compound	case	functional	remark	mean q_B(Sc) [e]	mean q_B(Zr) [e]	mean q_B(O) [e]	mean q_B(Cl) [e]
tetragonal (P42/nmc) ZrO2:Sc,Cl with Sc at a cation-site fraction of 6.25% and Cl at an anion-site fraction of 3.12%	fully relaxed Zr30Sc2O62Cl2 supercell, one special quasi-random structure	r²SCAN+rVV10	the tetragonal cell is distorted, and is tetragonal only on average	2.08	2.68	-1.34	-0.69